Computed values

Compound & Symmetry & System & expt. & Theory & Result \\
\hline
NaCrS2 & P-3m1, No. 164 & - & NaCrS2 (R-3m): ordered moment 2.48 μB (for Cr, powder neutron diffraction) & WC & largest spin moment on one atom 2.745 μB \\
Heusler MnCo2Si & - & - & - & PBEsol+DMFT & largest lasting moment of a d shell in the paramagnet 3.275 μB; largest instantaneous moment of a d shell 3.481 μB \\
Cr2O3 & Immm, No. 71 & parallel spins & Cr2O3 (R-3c): band gap 3.3 eV (crystalline) & LDA & calculated band gap 0.00 eV \\
CO2 & P4_2/mnm, No. 136 & - & CO2 (solid, Pa-3): Young's modulus 13.12 GPa (80 K) & optB86b-vdW & shear modulus (Hill average) 3.98 GPa; Young's modulus (Hill average) 10.47 GPa; elastic constant C11 10.10 GPa; elastic constant C12 8.90 GPa; elastic constant C13 8.20 GPa \\
BaTaCoO6 & P312 & spins 120° spiral & - & PBEsol & mean distance to the nearest neighbour 1.955 Å \\
Ga4SnSb2Te & Fmm2, No. 42 & atomic ordering with Fmm2 symmetry & - & B1WC & calculated band gap 0.37 eV \\
CoAgAu5 & R3m, No. 160 & - & - & EAM (force field) & shear modulus (Hill average) 34.03 GPa; Young's modulus (Hill average) 95.27 GPa; elastic constant C11 222.4 GPa; elastic constant C12 139.6 GPa; elastic constant C13 122.6 GPa; elastic constant C33 216.3 GPa \\
YbNi2Ge2 & I4/mmm & - & - & r2SCAN & volume 15.8 Å³ per atom \\